DFT results

rev-vdW-DF2 run on Mo(NH3)F5* → MoF5* + NH3* on the Mo/N-terminated β-Mo2N(001) surface finished: r(Mo···N) of the scissile bond in the transition structure = 2.68 Å, absolute value of the transition-state imaginary frequency, frozen slab = 106 cm⁻¹, net QTAIM charge on the adsorbate in the transition state = -1.41 e
rev-vdW-DF2 run on the reaction Mo(N(CH3)2)* + H* → Mo* + HN(CH3)2* on Mo(321) (remark: the saddle is only one stage's, and another may be higher; the barrier may be too low, as DFT didn't follow the whole path; DFT didn't follow the whole path) finished: r(Mo···N) of the scissile bond in the transition structure = 2.95 Å, N-H separation at the saddle point for the nascent bond = 1.04 Å, absolute value of the transition-state imaginary frequency, frozen slab = 107 cm⁻¹, net QTAIM charge on the adsorbate in the transition state = -0.13 e, ZPE correction to the forward barrier = 0.13 eV